DFT results

the Bethe-Salpeter equation for an X-ray absorption spectrum (on r²SCAN's bands) gives 2H-AgCoO2 (space group P63/mmc) a BSE-calculated cross-section σ at the first peak of the oxygen K-edge NEXAFS spectrum of 3.68 Mb.
the Bethe-Salpeter equation for an X-ray absorption spectrum (on r²SCAN's bands) gives TiTlSbO6 (space group P312) a BSE-calculated cross-section σ at the first peak of the oxygen K-edge NEXAFS spectrum of 1.56 Mb.
the Bethe-Salpeter equation for an X-ray absorption spectrum (on r²SCAN's bands) predicts that TiDyO3Cl (space group C2/m) (remark: at one of O's 3 sites) has a BSE-calculated cross-section σ at the first peak of the oxygen K-edge NEXAFS spectrum of 1.70 Mb.
the Bethe-Salpeter equation for an X-ray absorption spectrum (on r²SCAN's bands) predicts that magnesium selenite (MgSeO3) (space group Pnma) (remark: at one of O's 2 sites) has a BSE-calculated cross-section σ at the first peak of the oxygen K-edge NEXAFS spectrum of 2.95 Mb.